First-principles data

- RuIr [P4/mmm, no. 123], neutral vacancy on the ruthenium sublattice (VRu), 32-atom cell, Ru-rich growth conditions: PET-MAD-S 1.6 (machine-learned potential) formation energy 1.7 eV
- Ta6InPb [Pm-3], neutral Pb vacancy, 32-atom cell, from the pure elements: DFT (PBEsol) (remark: doubtful: it includes the strain energy of another functional's geometry) formation energy 3.3 eV
- PbSiGe2 [R3m, no. 160], neutral vacancy on the germanium sublattice (VGe) (next to 3 Pb and 1 Si), 28-site supercell, all Δμ = 0 relative to the elemental phases: DFT (LDA) (remark: doubtful: it includes the strain energy of another functional's geometry) formation energy 0.1 eV
- WMoTe4 [P-6m2, no. 187], neutral tellurium antisite on the molybdenum site (TeMo), 24-site supercell, all Δμ = 0 relative to the elemental phases: PET-MAD-S 1.6 (machine-learned potential) (remark: doubtful: it includes the strain energy of another functional's geometry) formation energy 3.6 eV
- antifluorite Be2B, neutral vacancy on the boron sublattice (VB), 48-atom cell, Be-rich growth conditions: PET-OMAD-S (machine-learned potential) formation energy 0.7 eV
- La2Sb [I4/mmm, no. 139], neutral vacancy on the antimony sublattice (VSb), 30-atom cell, Sb-rich growth conditions: PET-OMat-S (machine-learned potential) formation energy 4.0 eV
- W2MoCrN4 [Cm, no. 8], neutral vacancy on the tungsten sublattice (VW) (site 2 of 2), 24-site supercell, all Δμ = 0 relative to the elemental phases: DFT (r2SCAN) (remark: doubtful: it includes the strain energy of another functional's geometry) formation energy -1.3 eV
- Ba2SrHf3O9 [P2/m, no. 10], neutral vacancy on the oxygen sublattice (VO) (site 3 of 4), 30-site supercell, all Δμ = 0 relative to the elemental phases: MACE-MPA-0 (machine-learned potential) formation energy 6.6 eV
- VS2, neutral S vacancy in a sheet, 36-atom cell, V-rich: DFT (PBEsol) formation energy -0.1 eV
- AlB2-type TiB2 [P6/mmm, no. 191], neutral vacancy on the titanium sublattice (VTi), 24-atom cell, B-rich growth conditions: DFT (PBEsol) (remark: doubtful: it includes the strain energy of another functional's geometry) formation energy 2.6 eV
- GaAlNAs [R3m, no. 160], neutral vacancy on the arsenic sublattice (VAs), 28-site supercell, all Δμ = 0 relative to the elemental phases: DFT (LDA) (remark: doubtful: it includes the strain energy of another functional's geometry) formation energy 0.2 eV
- ScTaInC [P-6m2, no. 187], neutral vacancy on the scandium sublattice (VSc), 32-site supercell, all Δμ = 0 relative to the elemental phases: MACE-MPA-0 (machine-learned potential) formation energy 3.5 eV
- Nb2Ti2CN3 [Cmmm, no. 65], neutral vacancy on the nitrogen sublattice (VN) (next to 2 Nb and 4 Ti), 32-site supercell, all Δμ = 0 relative to the elemental phases: DFT (PBEsol) formation energy 2.0 eV
- HfTiSi2 [P21/m], neutral Ti vacancy, 32-atom cell, from the pure elements: vdW-DF-C09 (remark: doubtful: it includes the strain energy of another functional's geometry) formation energy 3.5 eV
- spinel Mg2GeO4, neutral vacancy on the germanium sublattice (VGe), 28-site supercell, all Δμ = 0 relative to the elemental phases: DFT (PBEsol) (remark: doubtful: the cell, or its vacuum, may be too small for this result) formation energy 12.5 eV
- lacunar spinel GaNb4Se8, neutral interstitial gallium (Ga_i), 26-site supercell, all Δμ = 0 relative to the elemental phases: LAK (remark: doubtful: it includes the strain energy of another functional's geometry) formation energy 2.0 eV
- chalcopyrite CdGeAs2, neutral vacancy on the cadmium sublattice (VCd), 32-site supercell, all Δμ = 0 relative to the elemental phases: DFT (r2SCAN) formation energy 2.4 eV
- RbBe2BO3F2 [R32], neutral B vacancy, 36-atom cell, from the pure elements: r²SCAN+D3(BJ) formation energy 12.2 eV
- LiAlH4 [Cmm2, no. 35], neutral vacancy on the hydrogen sublattice (VH) (site 1 of 2), +0.75% biaxial (110) strain, 48-atom supercell, elemental reference states: vdW-DF (remark: doubtful: it includes the strain energy of another functional's geometry) formation energy 2.0 eV
- β-Si3N4 [P63/m], neutral Si interstitial, 28-atom cell, Si-rich: DFT (PBEsol) formation energy 5.9 eV
- SiO2 [Pna21], neutral O vacancy (site 2 of 2), 24-atom cell, Si-rich: SevenNet-0 (machine-learned potential) formation energy 1.1 eV
- Sc2O2Se [I4/mmm, no. 139], neutral vacancy on the oxygen sublattice (VO), 25-site supercell, all Δμ = 0 relative to the elemental phases: SevenNet-0 (machine-learned potential) formation energy 5.8 eV
- zinc-blende InAs [F-43m], neutral In interstitial, 32-atom cell, As-rich: DFT (PBEsol) formation energy 3.1 eV
- Ta2O5 [Cmmm, no. 65], neutral vacancy on the oxygen sublattice (VO) (site 2 of 3), 28-atom cell, Ta-rich growth conditions: DFT (PBE) formation energy 1.8 eV
- SnSi7 [Pm, no. 6], neutral vacancy on the silicon sublattice (VSi) (site 5 of 14), 32-atom cell, Sn-rich growth conditions: DFT (r2SCAN) (remark: doubtful: it includes the strain energy of another functional's geometry) formation energy 2.5 eV
- Pb4S2SeTe [P-1, no. 2], neutral sulfur antisite on the selenium site (SSe), 32-site supercell, all Δμ = 0 relative to the elemental phases: DFT (PBEsol) (remark: doubtful) formation energy 0.0 eV
- OsPtO4 [Cmmm, no. 65], neutral interstitial oxygen (O_i), 24-site supercell, all Δμ = 0 relative to the elemental phases: SevenNet-l3i5 (machine-learned potential) formation energy 2.1 eV
- Sn3Si3N8 [P-6, no. 174], neutral vacancy on the nitrogen sublattice (VN) (next to 3 Sn), 28-site supercell, all Δμ = 0 relative to the elemental phases: BLYP (remark: doubtful: it includes the strain energy of another functional's geometry) formation energy 0.7 eV
- HfMoN2 [P-6m2, no. 187], neutral interstitial nitrogen (N_i), 36-site supercell, all Δμ = 0 relative to the elemental phases: DFT (PBEsol) formation energy 2.4 eV
- LaPt5 [P6/mmm, no. 191], neutral interstitial platinum (Pt_i), 36-atom cell, La-rich growth conditions: DFT (PBEsol) (remark: doubtful) formation energy 2.1 eV
- NaLiNb2O6 [R3, no. 146], neutral sodium antisite on the lithium site (NaLi), 40-site supercell, all Δμ = 0 relative to the elemental phases: DFT (PBE) formation energy 0.2 eV
- Ga3Al3P2As4 [P3m1], neutral Ga vacancy (site 2 of 3), 36-atom cell, from the pure elements: DFT (LDA) (remark: doubtful: it includes the strain energy of another functional's geometry) formation energy 3.5 eV